{"compound": "AbA BcB-stacked MoS2 bilayer at 0° twist", "system": "bottom-up stacking notation, uppercase anions, clamped-ion calculation in an external out-of-plane field D/ε0 (up is positive), top-minus-bottom vacuum potential difference with the external ramp removed", "method": "rev-vdW-DF2", "remark": "not checked against measurements", "dipole potential step at E_ext = -2 V/nm [mV]": -2148.8, "dipole potential step at E_ext = -1 V/nm [mV]": -1105.6, "dipole potential step at E_ext = -0.4 V/nm [mV]": -480.1, "dipole potential step at E_ext = 0 V/nm [mV]": -62.8, "dipole potential step at E_ext = 0.4 V/nm [mV]": 354.3, "dipole potential step at E_ext = 1 V/nm [mV]": 979.9}
{"compound": "sapphire (Al2O3)", "system": "Fe substitutional on Al, charge -2, spin 3/2, about C3 symmetry, nucleus: Al with 6 O at 1.80 to 2.09 Å, 2.76 Å from the atom with the most spin, mean of 3 alike", "method": "PBEsol on HSE06 geometries", "²⁷Al quadrupolar coupling constant [MHz]": -3.05, "local spin population from Voronoi analysis [electrons]": 0.000}